Calculated properties

At the PBEsol on HSE06 geometries level, the (V$_{\mathrm{N}}$ + B$_{\mathrm{N}}$) complex in h-BN (space group P6$_3$/mmc, no. 194) (at the measured lattice, charge 0, spin 1/2, about Cs symmetry, nucleus: B with 1 N at 1.49 Å and 1 B at 1.63 Å, 1.63 Å from the atom with the most spin) shows an isotropic ¹¹B hyperfine coupling a of 11.1 MHz, an axial ¹¹B hyperfine coupling b (A∥ = a + 2b) of 11.9 MHz and a net spin on the atom (in its Voronoi cell) of 0.216 electrons.